Crystal & Space group & Case & Functional & Remark & Result \\
\hline
interstitial H near the SiO$_{2}$/Si(110) interface & - & 0.3 Å into the Si from interface 1, bonded to 1 Si at charge +1, bonded to 1 Si at charge -1, Fermi level at the VBM of Si, against H2 molecules & HISS & one site in one model; not checked against measurements & defect formation energy E$_{f}$ for q = +1 -0.01 eV; defect formation energy E$_{f}$ for q = -1 2.39 eV \\
Si(110), with one H on each top Si atom & - & etch step (*Si)Si(OH)3 + H2O(g) + H2O(g) → *SiH + H2O(g) + Si(OH)4(g) (H2O breaking the last Si-Si back bond, with a second H2O as the proton's relay; once the site has reacted with 2 H2O), 1.25 nm² cell & r2SCAN+rVV10 & may include the relief of strain in an etched pit & Δμ per cell along the outward normal (final minus initial surface, any gaseous product removed) -0.08 e Å \\
the reaction TaI5* + H* → TaI4* + HI* on Si-terminated TaSi2(10-12) precovered with 13.8 H per nm² & - & 1.53 nm² cell & harmonic transition-state theory on r2SCAN+rVV10//rev-vdW-DF2 & the same calculation in rev-vdW-DF2 missed its lab check on clean surfaces' barriers; the surface itself rearranges; the layer rearranges into a higher form than its reference, and a lower one may exist; only an estimate, as no saddle converged; may be too fast, as any rise to the separated fragments isn't counted & log10 of the forward rate constant in s⁻¹ at 200 °C, per site at unit coverages -7.5; log10 of the forward rate constant in s⁻¹ at 300 °C, per site at unit coverages -4.0; log10 of the forward rate constant in s⁻¹ at 400 °C, per site at unit coverages -1.5 \\
α-quartz silicon(IV) oxide & P3$_{2}$21, #154 & Hf$_{Si}$-F$_{O}$ pair, net spin 0 μB at charge +1 and 1 μB at charge 0, in a metastable form at charge +1 & hybrid DFT (HSE06) & it has rearranged away from the named sites; one charge is never the lowest (negative U); such energies were too low in their lab check & vertical photoionization energy for electron emission from charge state 0 6.01 eV; E$_{em}$^vert (h⁺ capture, initial q = 0) 1.81 eV \\
Sb diffusion along the coincidence interface of Ru(0001) with Ti-terminated TiN(111) & - & matched at 16:13 surface cells, rotated by 13.9°, TiN strained by 0.3% and 0.3% & DFT (r2SCAN) & this method missed its lab check; an idealized interface & E$_{seg}$ relative to the most stable bulk Ru site (negative = bound) -0.87 eV \\
lone Mg adatom at a square-microfaceted A step on Cu(111) & - & - & DFT-PBEsol & the same calculation in r2SCAN+rVV10 missed its lab check on metal adatoms & E$_{ads}$(step foot) relative to the gas-phase atom (negative = exothermic) -2.463 eV \\
the aqueous cleavage of the Hf-O bond of Hf(OH)F2-OHf(OH)3 (a cluster model of HfO2) by H2O2 (keeping its O-O bond) & - & 3 further explicit waters, etchant at 1 mol/L, a path on which the metal first binds the new group & LC-ωPBE-D3(BJ)/SMD//B3LYP-D4 & this method missed its lab check; in ωB97M-V/SMD it lies below a neighboring minimum, so is no barrier from that side; includes the metal's uptake of water; the metal may hold too few waters; forms with a further bridge, which can be much lower, were left out & G(TS2) − G(separated reactants) for H transfer at 25 °C -113.1 kJ/mol \\
HfZrO$_{4}$ (hafnium zirconate) & Cmmm, #65 & Ce$_{Zr}$ & DFT (r2SCAN) & - & Bader charge of the Ce atom in charge state 0 2.43 e; Bader charge of the Ce atom in charge state -1 2.14 e \\
HfF$_{4}$ in amorphous form & - & ligand transfer F* + Zn(CH3)2 → CH3* + ZnF(CH3), which hands CH3 to a top Hf atom (originally bonded to 6 F), 1.39 nm² cell & rev-vdW-DF2//r2SCAN+rVV10 & not checked against measurements; one site of one small amorphous model & pre-reaction adsorption energy, negative for a bound state -0.36 eV; overall reaction energy, separated reactants to separated products 1.12 eV; reaction energy from the separated reactants to the adsorbed products, before desorption -0.33 eV; desorption energy of the volatile product 1.45 eV \\
gas-phase protolysis Co(EtCp)2 + N2H4 → Co(NH2NH)(EtCp) + EtCpH & - & EtCpH: 1-ethylcyclopentadiene & transition-state theory with Eckart tunneling on ωB97M-V//ωB97X-D3(BJ) & this method missed its lab check on rates & log10 of the bimolecular rate constant in cm³/(molecule·s) at 100 °C (high-pressure limit) -32.2; log10 of the bimolecular rate constant in cm³/(molecule·s) at 200 °C (high-pressure limit) -28.5; log10 of the bimolecular rate constant in cm³/(molecule·s) at 300 °C (high-pressure limit) -26.1; log10 of the bimolecular rate constant in cm³/(molecule·s) at 400 °C (high-pressure limit) -24.4 \\
Ge(100)-(2×1), with one OH and one H on each dimer, and every OH on the same side of the row & - & Hf atom (bonded to 4 Cl, and to 2 O of the surface) of intact adsorbed HfCl4, coverage 0.78 per nm² & r2SCAN on r2SCAN+rVV10 geometries & at best metastable, as a reacted form is lower; less sure, as electrons probably drifted into a level that the hole pulls down & QTAIM charge of Hf in the presence of the core hole, including the hole's charge 2.47 e; adsorbate Bader electron gain in the core-hole state (overstates charge transfer) 0.26 \\
a Si dangling bond (backed by one Ge, one O and one Si) with As in place of the Si near the interface of HfO2/SiO2 on Si0.5Ge0.5(001) strained to Si & - & 0.6 Å into the Si0.5Ge0.5 from interface 1, the upper (001) face of Si0.5Ge0.5 against SiO2 & DFT (r2SCAN) & one site in one model; not checked against measurements & passivation reaction energy (negative if exothermic) exchanging atoms with grey As and Si (Fermi level at mid-gap of Si0.5Ge0.5) 0.01 eV \\
cubic Y2O3 & Ia-3 & F on O's site next to Zr on Y's site, charge -1, spin 1/2, on the Y site with 6 O at a mean 2.28 Å, about C1 symmetry, nucleus: Zr with 5 O at 2.07 to 2.44 Å, part of the defect, 3.94 Å from the atom with the most spin & DD-PBE0 on HSE06 geometries & - & net spin within the atom's Voronoi cell 0.004 electrons \\
zircon-type hafnium(IV) silicate & - & Ge$_{Hf}$, net spin 1 μB at charge +1 and 0 μB at charge 0 & hybrid DFT (HSE06) & such values missed their lab check & effective phonon energy at charge +1, +1/0 configuration coordinate 31 meV; Franck–Condon energy E$_{FC}$ in final charge state 0, from the ground-state geometry of initial charge state +1 1.30 eV; Huang–Rhys factor in charge state 0, starting from the geometry of charge state +1 31; effective phonon energy at charge 0, +1/0 configuration coordinate 36 meV; luminescence band width at 0 K for capture of an electron by the defect with charge +1 0.61 eV \\
gas-phase abstraction Pt(CH3)3Cp + NH2 → Pt(CH2)(CH3)2Cp + NH3 & - & - & ωB97X-D3(BJ) & - & charge on Pt in the first product from Hirshfeld population analysis 0.50 e; r(N–H) for the bond formed in the second product 1.01 Å; MBO of the newly formed N–H bond in product 2 1.00; Hirshfeld atomic charge of N in the second reaction product -0.33 e \\
NbB$_{2}$ (niobium diboride) & P6/mmm, #191 & Au$_{i}$ diffusion & optB86b-vdW on r2SCAN geometries & not checked against measurements; a lower path may be missing & activation energy for migration within the (001) plane 3.92 eV; upper bound on the barrier to 3D long-range migration, E$_{m}$ 4.50 eV; highest saddle-point energy along the Au diffusion path relative to bulk Au 12.74 eV; activation energy for migration as a true interstitial, with no stop on a host atom's site 0.08 eV \\
regular Si atom (as a self-trapping site) near the interface of SiO2 on the polar faces of 4H-SiC (model 3) & - & 2.6 Å into the amorphous SiO2 from interface 1, the Si face, (0001), of 4H-SiC against SiO2, at a site bonded to 4 O & DFT (r2SCAN) & one site in one model; shallow levels aren't counted & stable charge state q for all Fermi levels in the 4H-SiC gap 0.00 e \\
InGaZnO4 & - & recoiling O atom, layered, Ga/Zn-ordered structure, axes b < a < c, bonded to 1 Ga and 3 In, 182-atom cell at 0 K, kicked along [-1 0.76 0.51], 20° from pointing at a bonded neighbour, on a line that passes 0.8 Å from the In atom 2.1 Å ahead & r2SCAN molecular dynamics & this method missed its lab check in oxides; may be off, as a trajectory didn't conserve energy well; may depend on the k-points and the cell's size & threshold displacement energy for any permanent damage 28.4 eV; threshold displacement energy for Frenkel pair formation (not necessarily involving the struck atom) 28.4 eV \\
one P atom adsorbed on a monolayer of h-BN & - & - & rev-vdW-DF2 & not checked against measurements; functionals disagree on its spin & adatom binding energy relative to the free atom (negative = bound) -0.154 eV \\
titanium interstitial in amorphous La$_{2}$O$_{3}$ & - & charge +4, mean over cells & DFT (r2SCAN) & a learned potential made the glass; a saddle is unconfirmed & Bader charge of Ti at the migration saddle point 2.17 e; net spin moment at the migration saddle point 0.0 μ_B; NN distance of Ti (migration transition state, TS) 1.78 Å; strain energy of the amorphous host at the migration saddle point 12.56 eV \\
an O vacancy with added NH near the interface of amorphous HfO2 on amorphous In2O3 & - & 2.4 Å into the amorphous In2O3 from interface 1 & HISS & one site in one model; a lower structure may be missing; the passivant doesn't stay bonded at the defect; the defect moves or rebonds away from this site; includes a wider rearrangement of the stack; not checked against measurements & binding energy with respect to a gas-phase NH radical (positive when bound) for E$_{F}$ at the valence band edge of amorphous In$_{2}$O$_{3}$ 9.07 eV \\
product complex of the gas-phase protolysis Ir(CH2CHCHCH2)Cp + N2H4 → Ir(CH2CHCHCH2)(NH2NH) + CpH & - & singlet & ωB97X-D3(BJ) & - & distance between the H and C atoms that become bonded in the reaction 1.10 Å; Mayer bond order of the H–C bond formed in the reaction 0.91 \\
step in which adsorbed Co(CH$_{2}$CHCH$_{2}$)(CO)$_{3}$ and adsorbed O react to give adsorbed Co(CH$_{2}$CHCH$_{2}$)(CO)$_{2}$ and adsorbed CO$_{2}$ on Co(0001) & - & - & optB88-vdW//rev-vdW-DF2 & this method puts whole depositions too far uphill; a ligand is bound by another atom than usual & ΔE of reaction with adsorbates at infinite separation 0.67 eV \\
the reaction SiH2F2* → SiH2F* + F* on Si-terminated ZrSi2(021) (axes c < a < b) & - & - & r2SCAN+rVV10//rev-vdW-DF2 & not checked against measurements & ΔE of reaction with adsorbates at infinite separation -0.97 eV \\
reaction SiH3CH3* → CH3* + SiH3* on Si-terminated Mo3Si(110) precovered with 7.4 CH3 per nm² & - & 1.35 nm² cell & RPBE//rev-vdW-DF2 & the layer rearranges into a higher form than its reference, and a lower one may exist; the layer has a lower arrangement that the search missed; the reactant is unbound in this method, so this means little & barrier height from the adsorbed reactant to the transition state 1.07 eV \\
diamond(100)-(2×1) with H on both atoms of every dimer, one each & - & etch step (*C)2(*CH)CH + H(g) → (*C)2CH2 + *CH• (H• breaking the C-C dimer bond), 1.01 nm² cell & ωB97M-V//r2SCAN+rVV10 & not checked against measurements; its electronic state is in doubt & pre-reaction adsorption energy, negative for a bound state 0.06 eV \\
TiSi2 & Fddd & Cd on Ti's site, rich limits set by the pure elements or spontaneous vacancies, ignoring other compounds & optB86b-vdW on r2SCAN geometries & not checked against measurements & defect formation energy of dissolved Cd, Ti-rich chemical potentials, bulk Cd reference 3.99 eV; defect formation energy of dissolved Cd, Si-rich chemical potentials, bulk Cd reference 2.33 eV \\
InN (P63mc) with Ge on 6.25% of the In sites (2.0×10²¹ cm⁻³) & - & periodic array of neutral dopants, at the undoped r2SCAN lattice, no spin-orbit coupling & LAK on r2SCAN geometries & not checked against measurements & number of conduction electrons per impurity atom 1 \\
amorphous Ga-Zn-O with Ga:Zn = 2:1 & - & O atom (bonded to 3 Ga; 3.70 Å from the defect) at an O vacancy (charge +2; the missing O was bonded to 2 Ga and 2 Zn; nearest metals Ga at 2.2 Å, Zn at 2.4 Å, Ga at 2.4 Å, Zn at 2.7 Å and Zn at 2.8 Å) & LAK on r2SCAN geometries & such values missed their lab check; a learned potential made the glass & ¹⁷O quadrupole coupling C_Q (eQV_zz/h) 5.07 MHz \\
La$_{2}$O$_{3}$(0001) (hexagonal, hydroxylated, 10.0 OH/nm²) & - & C atom (in C5H7O2; bonded to 3 H and C; one of 2 alike) of reacted acetylacetone (enol) (split into C5H7O2 (on La) and H (on O)), coverage 0.83 per nm² & r2SCAN+rVV10 & one of several forms of this termination; the surface is metastable, as it has a lower form; other products may be lower & C–H bond length 1.09 Å; C–C bond length 1.50 Å; height above the topmost non-hydrogen atom of the adsorbate-free surface 2.3 Å \\
substrate-free HfO$_{2}$ film with a thickness of 8 cation layers, cut parallel to the (101) plane of the polar Pca21 crystal & - & polar axis c, at +1.5% biaxial strain, bare & r2SCAN+rVV10 & not checked against measurements; includes the effect of the field from its faces' net charge; it may have no barrier to the lower form; only metastable & half the slab's total excess 2D stress along the 5.09 Å lattice vector (tensile positive) -4.61 N/m; surface excess stress per side of the slab, at right angles to the 5.09 Å cell axis (negative if compressive) 0.07 N/m; magnitude of the excess shear stress per face along the 5.09 Å cell edge 0.65 N/m \\
amorphous In-Ga-O with In:Ga = 1:5 & - & H atom (neighbours Ga at 1.58 Å (which has 4 O); nearest O at 2.45 and 2.55 Å) at an O vacancy with one H 2.2 Å away (charge -1; as H on metal; the missing O was bonded to 3 Ga; the metals nearest to the vacant site are Ga at 1.5 Å, Ga at 1.6 Å, Ga at 2.2 Å, In at 3.2 Å and Ga at 3.4 Å) & HSE06 on r2SCAN geometries & such values missed their lab check, which had only other elements; a learned potential made the glass; metals trap two of the electrons, and in HSE06 such forms are almost never as stable as charge +1 & ²H C_Q 0.067 MHz; EFG asymmetry parameter η 0.12 \\